1. Bi3AlS6 in Cmc21: r2SCAN+rVV10 and r2SCAN (remark: signs depend on the cell's orientation) piezoelectric modulus d15 -76.5 pC/N, piezoelectric modulus d24 -45.4 pC/N, piezoelectric modulus d31 -21.3 pC/N, piezoelectric modulus d32 -20.9 pC/N, piezoelectric modulus d33 26.0 pC/N
2. AgSiBO4 in I-4: r2SCAN (remark: signs depend on the cell's orientation) piezoelectric modulus d14 -0.2 pC/N, piezoelectric modulus d15 -1.0 pC/N, piezoelectric modulus d31 0.5 pC/N, piezoelectric modulus d36 -4.7 pC/N
3. chalcopyrite AgAlS2: r2SCAN (remark: signs depend on the cell's orientation) piezoelectric modulus d14 13.8 pC/N, piezoelectric modulus d36 5.1 pC/N
4. CuGa5Te8 in C2: r2SCAN+rVV10 and r2SCAN (remark: signs depend on the cell's orientation) piezoelectric modulus d14 1.1 pC/N, piezoelectric modulus d16 -0.3 pC/N, piezoelectric modulus d21 -1.1 pC/N, piezoelectric modulus d22 0.4 pC/N, piezoelectric modulus d23 0.8 pC/N, piezoelectric modulus d25 1.0 pC/N